K3ClI2 [P-3m1, trigonal] by PBEsol → bulk elastic modulus 14 GPa